Simulation summary

monoclinic hafnium oxide / GGA-PBE / computed energy gap 4.03 eV; vs expt.: band gap 6.0 eV (monoclinic, approximate)
ZnIn2Se4 (space group I-4) / r²SCAN / energy difference ΔE with respect to the Aem2 phase -10.76 meV atom⁻¹
GaAlAs2 (space group P3m1), +3.6% biaxial strain in the (0001) plane, other dimensions held / LAK / electron effective mass m* 0.08 m₀
WSi₂C₃ (space group P3m1, trigonal) / GGA-PBEsol / E_f 0.13 eV per atom